According to HSE06, a complex of a Mg vacancy defect and B replacing Mg in magnesium oxide in Fm$\bar{3}$m, no. 225 (charge 0, spin 1/2, about Cs symmetry, nucleus: Mg with 6 O at 2.03 to 2.14 Å, 2.14 Å from the atom with the most spin, mean of 2 alike, the higher in isotropic coupling's size of 2 such) (remark: HSE06, which gave the structure, may spread the hole too far) has a quadrupole coupling eQVzz/h of ²⁵Mg of 3.68 MHz, a field-gradient asymmetry η of 0.74, a net spin on the atom (in its Voronoi cell) of -0.006 electrons, a net s spin on the atom (in its PAW sphere) of -0.001 electrons, a net p spin on the atom (in its PAW sphere) of -0.001 electrons and a net d spin on the atom (in its PAW sphere) of -0.001 electrons.
According to HSE06, a complex of an O vacancy defect and Mg replacing Al in theta-alumina (charge 0, spin 1/2, on the O site with 3 Al at a mean 1.83 Å and the Al site with 6 O at a mean 1.93 Å, about C1 symmetry, nucleus: Mg with 5 O at 1.95 to 2.10 Å, part of the defect, 3.33 Å from the atom with the most spin) (remark: this charge is never the stable one) has a quadrupole coupling eQVzz/h of ²⁵Mg of 13.4 MHz, a field-gradient asymmetry η of 0.45, a net spin on the atom (in its Voronoi cell) of 0.110 electrons, a net s spin on the atom (in its PAW sphere) of 0.003 electrons, a net p spin on the atom (in its PAW sphere) of 0.005 electrons and a net d spin on the atom (in its PAW sphere) of 0.003 electrons.